DFT results

| Formula | Space group | Method | Mean Bader basin volume (Bi) [Å³] | Mean Bader basin volume (Zr) [Å³] | Mean Bader basin volume (P) [Å³] | Mean Bader basin volume (O) [Å³] |
|---|---|---|---|---|---|---|
| Bi6ZrO8(PO4)2 | C2 | r2SCAN | 18.9 | 10.1 | 2.9 | 14.3 |